First-principles data

formula  symmetry  method  result
D023 MnPd3  I4/mmm  r2SCAN+SOC  magneto-crystalline anisotropy energy density K_MCA 0.64 MJ/m³; magnetocrystalline anisotropy energy 0.24 meV per magnetic atom
SrFe2In3  Cmcm  r2SCAN+SOC  magneto-crystalline anisotropy energy density K_MCA 0.72 MJ/m³; magnetocrystalline anisotropy energy 0.31 meV per magnetic atom
MnNiZn2  I4/mmm  r2SCAN+SOC  magneto-crystalline anisotropy energy density K_MCA 0.28 MJ/m³; magnetocrystalline anisotropy energy 0.089 meV per magnetic atom; anisotropy field 0.77 T; magnetic hardness parameter κ 0.65; theoretical maximum energy product 164 kJ/m³
Zr3VCo8  R3m  r2SCAN+SOC  magneto-crystalline anisotropy energy density K_MCA 0.029 MJ/m³
Mn2Pd6Cu  Fmmm  r2SCAN+SOC  magneto-crystalline anisotropy energy density K_MCA 0.15 MJ/m³; magnetocrystalline anisotropy energy 0.061 meV per magnetic atom
Hf2Fe12P7  P-6  r2SCAN+SOC  magneto-crystalline anisotropy energy density K_MCA 0.28 MJ/m³; magnetocrystalline anisotropy energy 0.048 meV per magnetic atom
MoCoNi3  Cm  r2SCAN+SOC  magneto-crystalline anisotropy energy density K_MCA 0.26 MJ/m³; magnetocrystalline anisotropy energy 0.094 meV per magnetic atom; anisotropy field 1.5 T; magnetic hardness parameter κ 1.29; theoretical maximum energy product 39 kJ/m³
Ca2FeSbO6  I4/m  r2SCAN+SOC  magneto-crystalline anisotropy energy density K_MCA -0.23 MJ/m³; magnetocrystalline anisotropy energy -0.17 meV per magnetic atom
Fe4Co  C2/m  r2SCAN+SOC  magneto-crystalline anisotropy energy density K_MCA 0.0044 MJ/m³; magnetocrystalline anisotropy energy 0.0003 meV per magnetic atom
YZr2Fe9  R-3m  r2SCAN+SOC  magneto-crystalline anisotropy energy density K_MCA -0.73 MJ/m³; magnetocrystalline anisotropy energy -0.089 meV per magnetic atom
Co3Zn5  Cmmm  r2SCAN+SOC  magneto-crystalline anisotropy energy density K_MCA 0.23 MJ/m³; magnetocrystalline anisotropy energy 0.048 meV per magnetic atom; anisotropy field 1.1 T; magnetic hardness parameter κ 0.99; theoretical maximum energy product 59 kJ/m³
ScFeGe  P-62m  r2SCAN+SOC  magneto-crystalline anisotropy energy density K_MCA 0.074 MJ/m³; magnetocrystalline anisotropy energy 0.023 meV per magnetic atom